Computed values

compound, space group, case, method, remark, result
Ba2F5, Ibam, (110) surface, r²SCAN+rVV10, -, workfunction 6.49 eV
SnNi₇Ge₁₂O₃₂, Cm, -, r²SCAN+U, -, crystal density 5.79 g/cm3; decomposition energy ΔE_d (compound minus competing phases) 121 meV atom⁻¹
ordered Hf₀.₅Ti₀.₅N (101̄4), R3̄m, -, the study of adsorption in BEEF-vdW (on RPBE's structures), -, BEEF-vdW ensemble uncertainty in the O adsorption energy 0.44 eV
low-temperature GeS₂, Fdd2, Cl interstitial defect (Clᵢ), "r²SCAN, against HSE06's band edges", relaxed again to a c axis 8% longer than its try's, donor ionisation energy (E_C − E_D) 1.99 eV; acceptor level above the VBM 1.58 eV; depth of the defect's deepest level from the nearer band edge 1.58 eV
V5SiC2, I4/mcm, -, LDA, -, shear modulus 193 GPa; modulus of elasticity 469 GPa
Zr₂Sb, I4/mmm, -, r²SCAN, -, crystal density 7.42 g/cm3; decomposition energy ΔE_d (compound minus competing phases) -26 meV atom⁻¹; cohesion energy 5.39 eV atom⁻¹; electronic density of states at the Fermi level N(E_F) 0.64 per eV per atom
HgBeTe2, I-42d, -, HSEsol, -, magnetization M 0.00 μB/atom
Fe₃CdMg₄P₁₆O₄₈, P1̄, -, r²SCAN+U, -, E_f -2.49 eV atom⁻¹
BaTe2, I4/mcm, (112) surface, band alignment in G0W0 (on r²SCAN's bands), -, ionization energy (G0W0) 4.78 eV; G0W0 electron affinity 3.22 eV; one-shot GW hole barrier ΔE_v from CdTe for the most stable surface -1.51 eV; minimum carrier injection barrier from CdTe in G0W0 -1.51 eV; electron injection barrier from CdTe at the most stable face (G0W0) 1.27 eV
U3Ni3Sn4, I-43d, -, r²SCAN, -, magnetization M 0.00 μB/atom
Ba₂Ge₂Se₅, Pnma, -, r²SCAN+rVV10, -, compression modulus 29 GPa
Zn₈Ni₄Mg, I4/mmm, -, r²SCAN, -, calculated E_g 0.00 eV